The band of the antisymmetric N-C stretch of CH3 bonded to N (mixed with the rock of CH3 bonded to N; the higher in wavenumber of 2 such; one mode per cell) at the reacting site before the step O-Hf(C5H5)(NMe2)2* → O-HfH(C5H5)(NMe2)* + MeN=CH2 (earlier: HfCp(NMe2)3 binds at O-H and loses NMe2 as HNMe2) on (101) surface of α-cristobalite SiO₂ with 4.9 Q³ silanols/nm² (1.6 nm² cell) was studied in r2SCAN+rVV10 (remark: not checked against measurements), where its infrared intensity I_⊥ (per cell, field perpendicular to the surface plane) equals 14 km/mol.

The band of the skeletal bend at Mo bonded to Cl, two O and Si (mixed with the motion of the slab's own bonds; Mo-Cl stretch of Cl bonded to Mo; one mode per cell) at the reacting site after the step Si-H* + MoO2Cl2 → Si-MoO2Cl* + HCl on Si(111), with one H on each top Si atom (1.2 nm² cell) was studied in DFT-PBEsol (remark: not checked against measurements; the product may have lower forms; less sure, as it couples to atoms that were held; rough, from few k-points), where its in-plane IR intensity per cell (x + y) equals 1.4 km/mol.

Within DFT-PBEsol, the band of the rock of SiH3 bonded to O (the lower in wavenumber of 2 such; one mode per cell) at the reacting site after the step O-H* + SiH3(NSi2H6) → O-SiH3* + disilazane on hydroxylated α-Al₂O₃(0001) with a bridging OH density of 15.3 nm⁻² (1.4 nm² cell) (remark: not checked against measurements; the product may have lower forms) is found to have an infrared intensity I_⊥ (per cell, field perpendicular to the surface plane) of 0.1 km/mol.

Within r2SCAN+rVV10, the band of the scissor of NH2 bonded to Si (6 modes per cell) on (10-10)-oriented β-Si₃N₄ with 4.5 NH₂ and 4.5 NH surface species per nm² (1.3 nm² cell) (remark: not checked against measurements) is found to have an infrared intensity I_⊥ (per cell, field perpendicular to the surface plane) of 130 km/mol.

Within DFT-PBEsol, the band of the Si-H stretch of SiH bonded to three C (the higher in wavenumber of 2 such; 2 modes per cell) at the reacting site after the step SiH4(g) → SiH3* + H* (at two bonded surface atoms (bare Si and bare C)) on otherwise H-passivated (11-20) surface of 4H-SiC (1.1 nm² cell) (remark: not checked against measurements; the product may have lower forms; rough, from few k-points) is found to have an in-plane IR intensity per cell (x + y) of 130 km/mol.

Within r2SCAN+rVV10, the band of the torsion of OH2 bonded to Ga (mixed with the torsion of OH bonded to Ga; the 3rd highest in wavenumber of 3 such; one mode per cell) on GaN(0001) with three OH and one H₂O per four surface Ga atoms (one adsorbate on each) (1.0 nm² cell) (remark: not checked against measurements; the slab has an unscreened polarization field) is found to have an infrared intensity I_⊥ (per cell, field perpendicular to the surface plane) of 0.0 km/mol.

The band of the symmetric C-H stretch of CH3 bonded to N (mixed with the C-H stretch of CH2 bonded to C and N; the higher in wavenumber of 2 such; one mode per cell) at the reacting site after the step Ge-H* + Hf(NEtMe)4 → Ge-Hf(NEtMe)3* + HNEtMe on H/Ge(100)-(2×1) at 1 ML coverage (one H on each dimerized Ge) (1.3 nm² cell) was studied in DFT-PBEsol (remark: not checked against measurements; the product may have lower forms; rough, from few k-points), where its in-plane IR intensity per cell (x + y) equals 27 km/mol.

Within r2SCAN+rVV10, the band of the N-H stretch of NH bonded to Al and Mo (one mode per cell) at the reacting site after the step N-H* + MoO2Cl2 → N-MoO2Cl* + HCl on AlN(10-10), with one NH2 on each top Al and one H on each top N (0.9 nm² cell) (remark: not checked against measurements; the product may have lower forms) is found to have an infrared intensity I_⊥ (per cell, field perpendicular to the surface plane) of 0.0 km/mol.

Within DFT-PBEsol, the band of the rock of CH3 bonded to C (mixed with the C-C stretch of CH3 bonded to C; the lower in wavenumber of 2 such; one mode per cell) at the reacting site after the step EtSH → SEt* + H* (EtSH dissociates at a bond to H) on bare Ru(0001) surface (1.0 nm² cell) (remark: not checked against measurements; the product may have lower forms) is found to have an infrared intensity I_⊥ (per cell, field perpendicular to the surface plane) of 5.7 km/mol.

Within DFT-PBEsol, the band of the Hf-O stretch of OH bonded to two Hf (mixed with the skeletal bend at Hf bonded to two Cl and four O; one mode per cell) at the reacting site after the step O-HfCl3* + H2O → O-HfCl2(OH)* + HCl (earlier: HfCl4 binds at O-H and loses Cl as HCl) on hydroxylated monoclinic HfO2(-111), with 2.3 terminal OH and 2.3 bridging OH per nm² (1.3 nm² cell) (remark: not checked against measurements; the product may have lower forms; less sure, as it couples to atoms that were held; rough, from few k-points) is found to have an in-plane IR intensity per cell (x + y) of 120 km/mol.